Calculated properties

compound; symmetry; case; method; remark; result
RuO2; Pa-3; As substituting for Ru, 1 in 8; DFT-r2SCAN; -; "lattice parameter a 4.827 Å; avg. dopant–NN distance (6 neighbors) 1.893 Å; relative change in mean atomic volume -0.680 %"
MoReS₄; C2/m, No. 12; -; r2SCAN+D3(BJ); -; mean spacing of neighbouring layers 6.031 Å
M'-gadolinium tantalate; -; lanthanum replacing tantalum, 1 out of 4; DFT-HSE06; -; "computed widest DOS gap near the Fermi level EF 4.399 eV; computed energy gap between occupied and unoccupied states 0.000 eV; cell spin magnetic moment 26 μB; largest on-site spin moment 6.845 μB"
Zr₅TaGe₄; P4/m, No. 83; -; LAK; -; electronic DOS in a window of about ±0.4 eV centered on the Fermi energy 0.585 states/eV per atom
HfPd₆In; P4/mmm, No. 123; -; PBEsol+SOC; doubtful: the average over energy may be far from the value at the Fermi level itself, and can even change the other way; electronic DOS in a window of about ±0.4 eV centered on the Fermi energy 0.490 states/eV per atom
Pb₄Sn₂SeTe₅; P3m1, No. 156; antimony replacing tin (next to 3 Se and 3 Te), 1 out of 6; DFT-r2SCAN; -; "lattice parameter a 4.526 Å; avg. dopant–NN distance (6 neighbors) 3.074 Å"
Rb2CaBr4; C2/m; (100) surface, 12.2 Å film; DFT-HSE06; -; surface energy 0.13 J/m²
Ca3CoIn3Sn2; P-62m; Mg substituting for Sn, 1 in 6; SCAN+rVV10; doubtful: it includes the strain energy of another functional's geometry; substitution energy E_sub 1.07 eV